Within DFT (PBEsol), Ni₄Au₃ (100) [No. 139] (6.9 Å film) is found to have an average DOS within approximately ±0.2 eV of the Fermi level of 1.474 states/eV per atom, a DOS spin polarization near E_F of -71.36 % and a largest on-site spin moment of 0.722 μ_B. Within DFT (PBEsol), the (010) surface of Pb5STe4 [C2/m] (9.0 Å film) is found to have an ionisation energy of 4.63 eV.